Calculated properties

Q: What does RPBE give for substitutional Ta on Ti sites at the (113) twin boundary in C54 TiSi$_{2}$ (solute coverage 1.4 nm⁻², axes a < b < c) (remark: not checked against measurements; the solute's site lies off the boundary plane)?
A: The E$_{seg}$ (best site, relative to the matching site in bulk TiSi$_{2}$, negative if bound) is 0.11 eV.